First-principles data

a-InGaZnO₄ at a low density of 4.75 g/cm³, O atom (bonded to 2 Ga and 1 Zn; 2.84 Å from the defect) at an O vacancy holding two H (charge +2; as one H on metal and a hydroxyl; the missing O was bonded to 2 In, 1 Ga and 1 Zn; nearest metals Ga at 1.9 Å, In at 2.2 Å, In at 2.6 Å, Zn at 2.6 Å and Zn at 3.5 Å) / HSE06 on r²SCAN geometries (remark: such values missed their lab check; a learned potential made the glass) / ¹⁷O QCC (C_Q): 5.16 MHz
amorphous In-Zn oxide (In:Zn = 1:5), O atom (bonded to 4 Zn; 2.96 Å from the defect) at an O vacancy holding one H (charge +1; as H on metal; the missing O was bonded to 4 Zn; nearest metals Zn at 2.0 Å, Zn at 2.1 Å, Zn at 2.2 Å, Zn at 2.6 Å and Zn at 3.6 Å) / LAK on r²SCAN geometries (remark: such values missed their lab check; a learned potential made the glass; includes a lasting rearrangement of the glass; the sign means little, as η is near 1) / ¹⁷O QCC (C_Q): 1.98 MHz
amorphous gallium zinc oxide with an atomic Ga:Zn ratio of 1:2, O atom (bonded to 4 Zn; 3.73 Å from the defect) at interstitial H (charge +1; as a hydroxyl; nearest metals Ga at 2.4 Å, Zn at 2.5 Å, Zn at 2.5 Å, Zn at 2.6 Å and Zn at 2.8 Å) / r²SCAN (remark: such values missed their lab check; a learned potential made the glass; includes a lasting rearrangement of the glass; the sign means little, as η is near 1) / ¹⁷O QCC (C_Q): -2.79 MHz / asymmetry parameter of the nuclear quadrupole interaction: 0.95
amorphous 5:1:6 indium-gallium-zinc oxide, O atom (bonded to 1 In and 3 Zn; 3.62 Å from the defect) at an O vacancy (charge 0; the missing O was bonded to 2 In and 1 Ga; nearest metals Ga at 1.5 Å, In at 1.8 Å, Zn at 3.2 Å, In at 3.3 Å and Zn at 3.4 Å) / r²SCAN (remark: such values missed their lab check; a learned potential made the glass; includes a lasting rearrangement of the glass) / ¹⁷O QCC (C_Q): 1.99 MHz / asymmetry parameter of the nuclear quadrupole interaction: 0.61
amorphous indium gallium oxide with an atomic In:Ga ratio of 1:5, O atom (bonded to 2 In and 2 Ga; 3.72 Å from the defect) at interstitial H (charge -1; as a hydroxyl; nearest metals Ga at 2.3 Å, Ga at 2.4 Å, In at 2.6 Å, Ga at 2.8 Å and Ga at 3.0 Å) / HSE06 on r²SCAN geometries (remark: such values missed their lab check; a learned potential made the glass; metals trap two of the electrons, and in HSE06 such forms are almost never as stable as charge +1) / ¹⁷O QCC (C_Q): 1.31 MHz
amorphous 1:1:2 indium-gallium-zinc oxide, O atom (bonded to 1 Ga and 3 Zn; 3.89 Å from the defect) at interstitial H (charge +1; as a hydroxyl; nearest metals Zn at 2.6 Å, In at 2.6 Å, In at 2.8 Å, Zn at 2.8 Å and Ga at 3.0 Å) / LAK on r²SCAN geometries (remark: such values missed their lab check; a learned potential made the glass) / ¹⁷O QCC (C_Q): 1.75 MHz
amorphous In-Ga-Zn oxide (In:Ga:Zn = 1:3:6), O atom (bonded to 1 Ga and 2 Zn; 3.47 Å from the defect) at an O vacancy holding one H (charge -1; as H on metal; the missing O was bonded to 2 Ga and 2 Zn; nearest metals Ga at 1.3 Å, Zn at 1.8 Å, Zn at 2.0 Å, Zn at 3.1 Å and Ga at 3.6 Å) / r²SCAN (remark: such values missed their lab check; a learned potential made the glass; metals trap two of the electrons, and in HSE06 such forms are almost never as stable as charge +1; includes a lasting rearrangement of the glass; the sign means little, as η is near 1) / ¹⁷O QCC (C_Q): 3.85 MHz / asymmetry parameter of the nuclear quadrupole interaction: 0.90
amorphous 1:1:4 indium-gallium-zinc oxide, O atom (neighbours Zn at 1.93 Å (which has 4 O), Zn at 1.96 Å (4 O), Zn at 1.98 Å (3 O), Zn at 2.01 Å (4 O); 2.6 Å from the defect) at an O vacancy holding one H (charge +1; as H on metal; the missing O was bonded to 1 In and 3 Zn; nearest metals Zn at 1.7 Å, Zn at 1.9 Å, In at 2.2 Å, Zn at 2.5 Å and Ga at 3.6 Å) / HSE06 on r²SCAN geometries (remark: such values missed their lab check; a learned potential made the glass) / ¹⁷O QCC (C_Q): 1.73 MHz / asymmetry parameter of the nuclear quadrupole interaction: 0.21
amorphous 4:1:1 indium-gallium-zinc oxide, O atom (bonded to 2 In and 2 Ga; 3.69 Å from the defect) at an O vacancy (charge +2; the missing O was bonded to 3 In and 1 Zn; nearest metals Zn at 2.1 Å, In at 2.4 Å, In at 2.7 Å, In at 2.8 Å and Ga at 3.2 Å) / LAK on r²SCAN geometries (remark: such values missed their lab check; a learned potential made the glass; includes a lasting rearrangement of the glass) / ¹⁷O QCC (C_Q): 3.24 MHz
amorphous 10:1:1 indium-gallium-zinc oxide, O atom (bonded to 4 In at 2.11 to 2.24 Å), quenched, defect-free, sample ID 2 / r²SCAN with semicore states (remark: such values missed their lab check; a learned potential made the glass) / ¹⁷O QCC (C_Q): 1.55 MHz
amorphous 2:3:1 indium-gallium-zinc oxide, O atom (bonded to 3 Ga; 3.95 Å from the defect) at interstitial H (charge -1; as a hydroxyl; nearest metals Ga at 2.3 Å, Ga at 2.4 Å, Ga at 2.5 Å, In at 2.5 Å and In at 2.8 Å) / HSE06 on r²SCAN geometries (remark: such values missed their lab check; a learned potential made the glass; it may ionize in a larger cell; metals trap two of the electrons, and in HSE06 such forms are almost never as stable as charge +1) / ¹⁷O QCC (C_Q): 5.05 MHz
amorphous In-Ga-Zn oxide (In:Ga:Zn = 1:2:1), O atom (bonded to 3 Ga; to 3 Ga and 1 Zn without the defect; 3.93 Å from the defect) at an O vacancy holding one H (charge -1; as H on metal; the missing O was bonded to 3 Ga; nearest metals Ga at 1.4 Å, Zn at 2.0 Å, Ga at 2.3 Å, Zn at 3.0 Å and Ga at 3.2 Å) / HSE06 on r²SCAN geometries (remark: such values missed their lab check; a learned potential made the glass; metals trap two of the electrons, and in HSE06 such forms are almost never as stable as charge +1) / ¹⁷O QCC (C_Q): 4.08 MHz